Simulation summary

Q: What does r2SCAN+rVV10 give for Si_Mo with an adjacent S vacancy in freestanding single-layer 2H-MoS$_2$ (remark: a lower bound, as the guest's own compounds aren't counted; not checked against measurements)?
A: The neutral defect formation energy (Mo-rich, Si from diamond-structure Si) is 3.82 eV and the neutral defect formation energy (S-rich, Si from diamond-structure Si) is 2.43 eV.

Q: What does HSE give for As_Se defect in a free-standing 1T-SnSe$_2$ monolayer (remark: not checked against measurements)?
A: The E$_{form}$ of the neutral defect relative to elemental solid As and solid Se is 1.94 eV.

Q: What does HSE give for a neighbouring pair of C_Se substitutions in the same Se sublayer of a free-standing 2H-WSe$_2$ monolayer (remark: not checked against measurements)?
A: The formation energy when neutral (from graphite and solid Se) is 6.59 eV.

Task: estimate the rev-vdW-DF2 result for Ga-for-Mo substitution in a freestanding 2H-phase MoSe$_2$ monolayer (remark: not checked against measurements).
Answer: formation energy when neutral (from solid Ga and bcc Mo) 4.02 eV

Task: estimate the HSE result for Mn_ad on free-standing ML 2H-WS$_2$ (remark: a hybrid suits the metal reservoir poorly; not checked against measurements).
Answer: neutral formation energy referenced to α-Mn 2.16 eV